{"formula": "Si(111), with one OH on each top Si atom", "case": "reaction O-H* + Ti(NMe2)4 → O-Ti(NMe2)3* + HNMe2 (first ligand exchange), 1.15 nm² supercell", "xc": "HSE06-D3(BJ)//r2SCAN+rVV10 with a ωB97M-V cluster correction", "remark": "r2SCAN+rVV10 missed its lab check on barriers; the saddle may be that of another motion", "Ea from an intermediate [eV]": 0.07, "ETS relative to the separated reactants [eV]": -0.72, "reverse activation energy relative to the adsorbed products [eV]": 1.07, "largest energy rise from any state to any later state along the reaction coordinate, including product desorption [eV]": 0.46}
{"formula": "β-Si₃N₄(0001) with 6.0 surface NH₂ and 6.0 surface NH species per square nanometre", "case": "reaction N-SiH(NMe2)2* + NH2 → N-SiH(NH2)(NMe2)* + NMe2 (ligand's substitution by a radical; following N-H* + SiH(NMe2)3 → N-SiH(NMe2)2* + HNMe2; the grafted Si is bonded to one NH of the surface), 1.50 nm² surface cell", "xc": "rev-vdW-DF2//r2SCAN+rVV10", "remark": "not checked against measurements; a barrierless path may exist; an electron probably moves on adsorption; the surface has already gained unpaired spins", "activation energy from the adsorbed state [eV]": 0.46}